DFT results

LAK run on C6H10Br2N2Pt in P21/c, at 4 GPa finished: calculated smallest direct gap = 2.597 eV